{"formula": "bare TiN(100)", "case": "one impact of a neutral 15 eV Ar atom, incident along the normal, on a line that passes 1.08 Å from N at the top and 1.12 Å from Ti 0.2 Å below the top, slab at 0 K, depths below the host's highest atom, negative above it", "xc": "r²SCAN molecular dynamics", "remark": "one trajectory, not a mean", "E_kin of the slab at 1.3 fs [eV]": 0.00, "E_kin of the slab at 8.9 fs [eV]": 0.00, "E_kin of the slab at 16.6 fs [eV]": 0.00, "E_kin of the slab at 24.4 fs [eV]": 0.06, "E_kin of the slab at 33.3 fs [eV]": 1.26, "E_kin of the slab at 38 fs [eV]": 3.00}